First-principles data

- Sr7Mn4O15 (space group P21/c, #14): r²SCAN+U mean Bader charge (Sr) 1.61 e, mean Bader charge (Mn) 1.96 e, mean Bader charge (O) -1.27 e
- Mg6AuIn (space group P-6m2): DFT-r2SCAN mean Bader charge (Mg) 1.32 e, mean Bader charge (Au) -4.20 e, mean Bader charge (In) -3.71 e
- Sc4Np4O11 (space group Pm): r²SCAN+U mean Bader charge (Sc) 1.94 e, mean Bader charge (Np) 1.99 e, mean Bader charge (O) -1.40 e
- K2NaInAs2 (space group Ibam, #72): r²SCAN+rVV10 mean Bader charge (K) 0.76 e, mean Bader charge (Na) 0.79 e, mean Bader charge (In) 0.63 e, mean Bader charge (As) -1.47 e